Computed values

formula  symmetry  case  method  result
Ti₂TaRu₆Al₃  P-3m1, #164  neutral Ru vacancy (V_Ru) (next to 4 Al and 4 Ti), 36-atom cell  r2SCAN+SOC  electronic density of states near the Fermi level (within about 0.4 eV) 0.559 states/eV per atom
TaNb3Mo  P-1  V substituting for Ta, 1 in 6  r²SCAN  electronic density of states near the Fermi level (within about 0.4 eV) 1.079 states/eV per atom
Rh₃GeBi₂  Cm, #8  -  GGA-PBEsol  electronic density of states near the Fermi level (within about 0.4 eV) 0.532 states/eV per atom
PdIn  Pm-3m, #221  Rh substitutional on In (Rh_In), 25% Rh  r2SCAN+rVV10  electronic density of states near the Fermi level (within about 0.4 eV) 0.619 states/eV per atom
Co₃Ni₂Cu₅  P3m1, #156  -  LDA  electronic density of states near the Fermi level (within about 0.4 eV) 0.762 states/eV per atom; spin polarization around the Fermi energy -51.77 %; largest single-site spin moment (m_max) 1.737 μ_B
Co₇Ni  Fm-3m, #225  Ir substitutional on Co (Ir_Co) (next to 12 Co), 14.3% Ir  GGA-PBEsol  electronic density of states near the Fermi level (within about 0.4 eV) 1.308 states/eV per atom; spin polarization around the Fermi energy -37.07 %; net magnetic moment of the simulation cell (spin only) 10.12 μ_B; largest single-site spin moment (m_max) 1.527 μ_B
LaAu₂ZnGa  I-4m2, #119  -  GAM  electronic density of states near the Fermi level (within about 0.4 eV) 0.724 states/eV per atom
Sc4PdNi2Cu  R-3m  neutral Cu-on-Sc antisite (next to 3 Cu, 4 Ni and 1 Pd), 32-atom cell  r2SCAN+SOC  electronic density of states near the Fermi level (within about 0.4 eV) 0.630 states/eV per atom